Computed values

r2SCAN linear response, Monte Carlo gives D03 Fe3Ni (transition: Curie) a Curie temperature by linear response of 1723 K.
r2SCAN linear response, Monte Carlo gives orthorhombic intermetallic CoPd2 (space group Immm) (transition: Curie) a Curie temperature by linear response of 881 K.
In the lab, Co2MnSn (Fm-3m) shows a Curie temperature of 826 K. r2SCAN linear response, Monte Carlo predicts that cubic intermetallic Co2MnSn (space group Fm-3m) (transition: Curie) has a Curie temperature by linear response of 941 K.